Crystal & Space group & Case & Functional & Remark & Result & experimental value \\
\hline
Ti5CuSb3 (10-10) & P63/mcm & - & r2SCAN & - & surface energy σ 1.2 J/m2 & - \\
LaNb7O12 & P21/c & - & Boltzmann equation in r²SCAN & - & mean phonon Γ/ω at 300 K (r2SCAN BTE) 1.48 % & - \\
Hf2Ni2Rh4B & I4/mmm & - & r2SCAN & - & bulk modulus 231 GPa & - \\
KBaGdMo3O12 & C2 & - & r²SCAN+U & - & lowest optical phonon frequency at Γ 59 1/cm & - \\
PdCrO2 & R-3m & - & Meep, on r²SCAN & - & image contrast of the mask's dense lines 98.8 %; two-pitch best-focus delta of the mask 6.3 nm & - \\
Zn4Ta2O9 & P-3c1 & (0001) surface & r2SCAN & - & surface energy σ 0.8 J/m2 & - \\
Al2MoO6 & P42/mnm & - & r²SCAN+U & - & bulk modulus 235 GPa & - \\
LiGe2N3 & Cmc21 & - & r2SCAN & - & net magnetization 0.0 μB per atom & - \\
RaSr3Ti4O12 & P4/mmm & - & r²SCANh & - & theoretical band-gap energy 3.1 eV & - \\
O3-NaScO2 & R-3m & - & PBEsol, with the gap widened to HSE06's & - & high-frequency dielectric constant with the band gap corrected to the HSE06 value 3.4; ε_static (E_g widened to the HSE06 value) 16.2 & - \\
Ba6Bi3O (131) & Cmc21 & - & PBEsol & - & surface energy σ 0.4 J/m2 & - \\
Gd3YV4O16 & C222 & - & r2SCAN & - & Λ_50 at 300 K (phonon BTE, r2SCAN) 38.0 nm; r2SCAN BTE 4ph share of heat-carrying phonon scattering at T = 300 K 6.0 %; r2SCAN isotope effect P = (κ_pure − κ_nat)/κ_nat on the lattice thermal conductivity at 300 K 0.31 % & - \\
ZrPdSn & F-43m & - & r²SCAN+rVV10 with independent particles and HSE06's gap, where absorption reaches 1 per μm & by direct transitions alone, 0.79 eV above the indirect gap & optical absorption edge taken at α = 1 μm⁻¹ 1.46 eV & - \\
SrMgCr(PO4)2 & P-1 & - & HSE06 & with a line 85% as strong at 1070 cm⁻¹ & HSE06 frequency of the most intense IR mode 1020 1/cm & - \\
PdRhO2 & R-3m & temperature: 300, mass of: O, mass: 48.0 & Boltzmann equation in r²SCAN, with O's mass set to 48 & without scattering by electrons; metallic, and in good metals electrons carry most of the heat; the lattice part leaves out scattering by electrons, so may be too high & κ_l,avg (300 K, BTE, r2SCAN, mass of one element modified) 48.03 W m⁻¹ K⁻¹; largest principal value of the r2SCAN BTE lattice thermal conductivity tensor at 300 K with the mass of one element artificially altered 52.94 W m⁻¹ K⁻¹; κ_lat along the lowest-conductivity axis (T = 300 K, BTE, r²SCAN, mass of one atomic species changed) 45.57 W m⁻¹ K⁻¹; ratio of maximum to minimum directional lattice thermal conductivity at 300 K from the Boltzmann transport equation with r2SCAN and an altered atomic mass for one element 1.16; mean phonon thermal conductivity of the isotopically pure crystal at 300 K from the Boltzmann transport equation in r2SCAN, with the mass of one element altered 49.59 W m⁻¹ K⁻¹; BTE-calculated LTC along the a axis at 300 K using r2SCAN with one element assigned a different mass 45.57 W m⁻¹ K⁻¹ & - \\
ZnIn2SnO6 & R3 & (01-12) surface & r²SCAN+rVV10 & - & surface energy σ 1.6 J/m2 & - \\
Zr3S & Cmcm & - & PBEsol & - & enthalpy of formation -0.9 eV atom⁻¹ & - \\
CuIn2Se3I & Cm & - & HSE06 & - & lattice thermal conductivity (LTC) along the highest-LTC direction, HSE06-BTE, 300 K 3.61 W m⁻¹ K⁻¹ & - \\
LaRhCu & Imma & - & r2SCAN & - & theoretical band-gap energy 0.0 eV & - \\
ZnInAsSe & Pmn21 & temperature: 300 & r2SCAN & - & c-axis κ_lat at 300 K from first-principles Boltzmann transport (r²SCAN) 9.25 W m⁻¹ K⁻¹ & - \\
Ga2SiSe & I-42d & - & r²SCANh & without LO-TO splitting & highest-frequency Γ mode without LO–TO splitting 418 1/cm & - \\
BaMn2(PO4)2 & R-3 & - & r²SCAN+U & - & largest local moment 4.22 Bohr magnetons; saturation magnetisation μ_0M_s 0.00 T; energy gain of the FM state over the most stable alternative spin configuration -77 meV per magnetic atom & - \\
K4CdAs2 & R-3m & bands: hse06, direction: fastest, kelvin: 300, field: 100, length: 50, screening: 0.0088 & ensemble Monte Carlo (on r²SCAN's valleys corrected by HSE06, with an input set by hand) & with an input chosen by hand & mean electron velocity over the first 50 nm of travel (E = 100 kV/cm) 3.37 10⁷ cm/s; electron drift mobility in the field direction from Monte Carlo simulation 1400 cm² V⁻¹ s⁻¹ & - \\
ilmenite-type zinc metatitanate & - & temperature: 300 & HSE06 & - & lattice thermal conductivity (LTC) along the highest-LTC direction, HSE06-BTE, 300 K 5.99 W m⁻¹ K⁻¹; average isotopically pure lattice thermal conductivity at 300 K (BTE, HSE06) 5.58 W m⁻¹ K⁻¹; Γ_4ph/Γ_total of heat-carrying modes (300 K, BTE, HSE06) 14.4 %; cutoff MFP giving half of the total lattice thermal conductivity at 300 K by the BTE with the HSE06 hybrid functional 29.0 nm; lattice thermal conductivity along the a axis at 300 K from the Boltzmann transport equation with HSE06 5.99 W m⁻¹ K⁻¹; bb component of the lattice thermal conductivity tensor at 300 K (BTE with HSE06 force constants) 5.99 W m⁻¹ K⁻¹ & - \\
LiBO2 & I-42d & - & r²SCAN's bands fitted to HSE06's (with spin-orbit coupling) & - & HSE06+SOC band gap of the bands used 9.21 eV & - \\
CuZnGaSe3 & Cm & - & HSE06 & - & volume per atom 23 Å3/atom & - \\
Hf3AsN & Cmcm & - & r²SCAN, intrinsic part, bands filled at 300 K & - & r2SCAN spin Hall conductivity with spin polarization parallel to the spin current 83 ħ/e S/cm; spin Hall conductivity (r2SCAN) -625 ħ/e S/cm & - \\
rubidium pentasulfide (Rb2S5) & P212121 & - & r²SCAN+rVV10 & - & mass per unit volume 2.83 g/cm^3; energy above the lowest-energy combination of other phases -17 meV per atom; atomisation energy per atom 3.18 eV atom⁻¹ & density 2.618 g/cm³ (rhombic, 288 K) \\
YAg2In & Fm-3m & - & r2SCAN & - & enthalpy of formation -0.4 eV atom⁻¹ & - \\
ZrWO4 & I41/amd & - & r²SCAN+U & - & MFP above which phonons contribute half of κ_L at 300 K from the Boltzmann transport equation with r²SCAN+U 30.1 nm; four-phonon scattering fraction for heat-carrying modes at 300 K from the Boltzmann transport equation with r2SCAN+U 3.6 % & - \\
BaCd4Ge2 & P42/mnm & spin-orbit: if heavy & r²SCAN with the coupling to phonons & - & Sommerfeld coefficient γ (r2SCAN, SOC-corrected where applicable) 10.87 mJ/(mol K²) & - \\
AgCuHgSiS4 & I-4 & - & r²SCAN+rVV10 & - & net magnetization 0.0 μB per atom & - \\